First-principles data

Q: What does PBEsol give for tetragonal SrSiAs2 (space group I-42d, #122)?
A: The mh* (harmonic average over directions) is 0.234 m_0, the polycrystalline shear modulus in the Voigt-Reuss-Hill approximation is 20.37 GPa, the Hill-averaged Young's modulus is 53.70 GPa, the elastic stiffness coefficient c11 is 115.0 GPa, the elastic stiffness coefficient c12 is 48.07 GPa and the elastic stiffness coefficient c13 is 31.18 GPa.